Calculated properties

At the r2SCAN level, lead zirconium oxide (PbZrO4) in Cmmm shows a bulk modulus of 176 GPa.